DFT results

At the DFT (r2SCAN) level, tetragonal Pa2BiTlO8 (I-4, #82) shows a distance to the next valence band of 1.13 eV.